DFT results

compound & symmetry & case & theory & remark & result & measured \\
\hline
MoTiS4 & R3m, #160 & keeping the ZrMoS4 lattice & rVV10 & - & lowest optical-branch frequency at the BZ center (negative for an imaginary mode) 25.99 cm^-1 & - \\
SnCaSeTe & Pmm2, #25 & - & HSE06 & - & E_f -1.13 eV/atom & - \\
Rh2O3(II)-type Ga2O3 & - & - & PBEsol & - & static dielectric constant 16.6 & Ga2O3 (C2/m): static permittivity 9.93 \\
SrCaZnTeO6 & Cm & - & r2SCAN & - & V/N 12.2 Å^3/atom & - \\
ordered Cd0.25Zn0.75O & R-3m, #166 & - & r2SCAN & - & C33 297.8 GPa; C44 61.55 GPa; ν_VRH 0.340; polycrystalline longitudinal sound velocity 6.000 km s⁻¹; polycrystalline transverse sound velocity 2.951 km s⁻¹; Debye temperature ΘD from the average sound velocity 450.6 K & - \\
SnHf2Se6 & P-3m1, #164 & ε_biax = +1% in the (0001) plane & PET-MAD-S 1.6+D3(BJ) (machine-learned potential) & without LO-TO splitting & ω_max(Γ) 263 cm^-1 & - \\
Pd2Lu2Ge & Immm, #71 & - & MACE-MPA-0 (machine-learned potential) & - & G_VRH 31.18 GPa; Young's modulus E in the Hill approximation 85.02 GPa; ν_VRH 0.363; polycrystalline longitudinal sound velocity 3.695 km s⁻¹; polycrystalline transverse sound velocity 1.712 km s⁻¹; Debye temperature ΘD from the average sound velocity 212.1 K & - \\
Au2K6Se3S & R3, #146 & - & PBEsol & - & G_VRH 8.40 GPa; Young's modulus E in the Hill approximation 22.00 GPa; largest normal-mode wavenumber at the simulation cell's Brillouin-zone center 335.9 cm^-1; alloy formation enthalpy from the R-3c parent compounds K3AuSe2 and K3AuS2 1.284 meV/atom; ν_VRH 0.310; polycrystalline longitudinal sound velocity 2.858 km s⁻¹ & - \\